DFT results

Q: What does hybrid DFT (HSE06) give for the CdTe(110) surface (9.1 Å thick layer)?
A: The calculated band gap is 2.31 eV.
Experiment gives bulk CdTe (cubic, F-43m) a band gap of 1.45 eV.

Q: What does PBE0@PBE give for a (110) film of AlAs (about 8 Å thick)?
A: The calculated band gap is 2.39 eV.